| compound | space group | case | method | result |
|---|---|---|---|---|
| FePtPd2Ni4 | Pmm2 | +1% biaxial strain in the (010) plane | DFT-PBEsol | lattice constant a 3.730 Å; lattice constant b 3.667 Å; lattice constant c 7.232 Å; density 11.73 g/cm³; mean distance to the nearest neighbour 2.506 Å; shortest distance from Pt to its first shell of neighbours 2.607 Å |
| Fe2CoPd | Pmmm | -1% biaxial strain in the (010) plane | DFT-PBEsol | lattice constant a 2.686 Å; lattice constant b 5.751 Å; lattice constant c 9.402 Å; density 9.502 g/cm³; mean distance to the nearest neighbour 2.442 Å; shortest distance from Co to its first shell of neighbours 2.444 Å |
| trigonal Bi6TeSe5 | #156 | - | PBE+D3(BJ) | lattice constant a 4.259 Å; lattice constant c 22.79 Å; density 8.239 g/cm³; mean distance to the nearest neighbour 2.954 Å; shortest distance from Bi to its first shell of neighbours 2.876 Å; longest distance from Bi to its first shell of neighbours 3.407 Å |
| orthorhombic ZrSi2O6 | #21 | -4.5% biaxial strain in the (100) plane | DFT-PBEsol | lattice constant a 5.413 Å; lattice constant b 9.473 Å; lattice constant c 5.740 Å; density 2.746 g/cm³; mean distance to the nearest neighbour 1.648 Å; shortest distance from Si to its first shell of neighbours 1.611 Å |
| rhombohedral InAlO3 | #161 | - | DFT-PBE | lattice constant a 5.195 Å; lattice constant c 13.50 Å; density 5.993 g/cm³; mean distance to the nearest neighbour 1.951 Å |
| hexagonal IrCuAl6 | #187 | - | DFT-PBE | lattice constant a 4.340 Å; lattice constant c 7.663 Å; density 5.548 g/cm³; mean distance to the nearest neighbour 2.507 Å; shortest distance from Ir to its first shell of neighbours 2.506 Å; longest distance from Ir to its first shell of neighbours 2.839 Å |
| orthorhombic Na2CdCrF7 | #46 | - | PBE+U | lattice constant a 11.05 Å; lattice constant b 7.701 Å; lattice constant c 7.769 Å |
| monoclinic BaCoInF7 | #15 | - | PBE+U | lattice constant a 9.777 Å; lattice constant b 9.756 Å; lattice constant c 7.869 Å; β of the conventional cell 127.8 ° |